{"formula": "clean Al(110) surface after addition of 6.7 O/nm²", "case": "recoil ejection of Al from the surface, surface-normal outward recoil, E_r = 8.683 eV, Al with 7 Al-Al / 4 Al-O bonds to the surface, 1.75 Å below the topmost atom, lateral cell 0.90 nm², 0 K, one trajectory", "xc": "r2SCAN molecular dynamics", "m(Al) within the atomic spheres at t = 6.97 fs [Bohr magnetons]": 0.00, "m(Al) within the atomic spheres at t = 14.47 fs [Bohr magnetons]": 0.20, "m(Al) within the atomic spheres at t = 21.32 fs [Bohr magnetons]": 0.13, "m(Al) within the atomic spheres at t = 30.89 fs [Bohr magnetons]": 0.00, "m(Al) within the atomic spheres at t = 41.97 fs [Bohr magnetons]": 0.00, "m(Al) within the atomic spheres at t = 52.51 fs [Bohr magnetons]": 0.00}